We ran PET-OMAD-S (machine-learned potential) on barium aluminum tantalate (Ba2AlTaO6) in P4/mmm, no. 123 and found that its mean atomic volume is 12.7 Å³ per atom.

When Sc2SbTe in R-3m, no. 166 is calculated with LDA, the mean atomic volume is 23.8 Å³ per atom.

We ran r2SCAN+D3(BJ) on Zn2SnSiAs4 in I-4, no. 82 and found that its mean atomic volume is 23.0 Å³ per atom.

When TiZrW2N4 in Amm2, no. 38 is calculated with r2SCAN+SOC, the mean atomic volume is 10.5 Å³ per atom.